Simulation summary

Crystal & Case & Method & Remark & Result \\
\hline
amorphous In-Ga-Zn oxide (In:Ga:Zn = 3:2:1) & O atom (bonded to 2 In and 1 Ga at 1.84 to 2.11 Å), defect-free, quenched sample 6 & r2SCAN with semicore states & such values missed their lab check; a learned potential made the glass & electric quadrupole coupling constant C_Q of the O-17 nucleus 5.97 MHz \\
a-InGaZnO (In:Ga:Zn = 2:3:1) & O atom (bonded to 2 In and 1 Ga; 2.58 Å from the defect) at an O vacancy holding two H (charge 0; as two H on metals; the missing O was bonded to 1 In, 2 Ga and 1 Zn; nearest metals Ga at 2.0 Å, Ga at 2.2 Å, In at 2.3 Å, Zn at 2.8 Å and Ga at 3.4 Å) & HSE06 on r2SCAN geometries & such values missed their lab check; a learned potential made the glass & electric quadrupole coupling constant C_Q of the O-17 nucleus 5.16 MHz \\
amorphous-phase Ga$_2$O$_3$ & O atom (bonded to 3 Ga; to 4 Ga without the defect; 2.82 Å from the defect) at interstitial H (charge +1; as a hydroxyl; nearest metals Ga at 2.3 Å, Ga at 2.4 Å, Ga at 2.7 Å, Ga at 2.7 Å and Ga at 3.0 Å) & DFT-r2SCAN & such values missed their lab check; a learned potential made the glass & electric quadrupole coupling constant C_Q of the O-17 nucleus 4.88 MHz; electric field gradient asymmetry parameter 0.50 \\
amorphous In-Ga-Zn oxide (In:Ga:Zn = 5:1:6) & O atom (bonded to 2 In and 3 Zn; to 2 In and 2 Zn without the defect; 3.99 Å from the defect) at an O vacancy (charge 0; the missing O was bonded to 1 In, 1 Ga and 2 Zn; nearest metals Ga at 1.4 Å, Zn at 1.6 Å, Zn at 1.7 Å, In at 2.7 Å and Zn at 3.3 Å) & DFT-r2SCAN & such values missed their lab check; a learned potential made the glass & electric quadrupole coupling constant C_Q of the O-17 nucleus -3.64 MHz; electric field gradient asymmetry parameter 0.34 \\